DFT results

According to AM05, tantalum niobium vanadium oxide (TaNbV2O10) in Pm, monoclinic (+1.2% biaxial strain in the (100) plane) has a theoretical Eg of 1.62 eV.
When NaF (Fm-3m) is measured, the formation enthalpy is -577 kJ/mol (cubic, 298 K). According to GGA-PBE, rock-salt NaF in Fm-3m has an enthalpy of formation of -2.72 eV per atom.
According to r²SCAN+D3(BJ)-ATM, zirconium tin sulfide (ZrSn3S8) in R-3m, rhombohedral (-0.8% uniaxial strain along [0001]) has a volume per atom of 23.2 Å3/atom.
At the SCAN level, L12 AlPt3 (+3% uniaxial strain along [110], other dimensions held) shows a DOS near EF (about ±0.2 eV) of 0.572 states/eV per atom and an average Fermi velocity of 3.849 10⁵ m/s.